Computed values

TM run on BiInSb2Te6 (space group C2), C2 atomic arrangement with 58% mixed pairs (remark: doubtful: it includes the strain energy of another functional's geometry) finished: ΔE relative to the Imm2 ordered structure (67% unlike pairs) = 0.373 meV/atom